DFT results

Ti8Ta (I4/mmm); PBEsol (remark: without LO-TO splitting); top zone-centre optical mode 232 cm-1